{"formula": "MgSc4Se5", "sg": "I4/m", "xc": "r2SCAN", "mean Bader basin volume (Mg) [Å³]": 5.8, "mean Bader basin volume (Sc) [Å³]": 11.7, "mean Bader basin volume (Se) [Å³]": 30.3}
{"formula": "Nd₇S₆Cl₉", "sg": "P2/c", "xc": "r²SCAN+rVV10", "electron density of states mass [m_e]": 2.9, "effective density of conduction states at 300 K [per cm³]": 1.2e+20, "distance to the next conduction band [eV]": 0.07, "hole mass [m_e]": 1.3, "hole density of states mass [m_e]": 2.9, "effective density of valence states at 300 K [per cm³]": 1.3e+20}
{"formula": "CsNpCl₆", "sg": "R3̄m", "xc": "r²SCAN+rVV10", "electron effective mass [m_e]": 5.50}
{"formula": "Mg₃NbPt₄", "sg": "P4/mmm", "xc": "r2SCAN", "interband ε2 (3 eV)": 13, "interband ε2 (5 eV)": 7.2}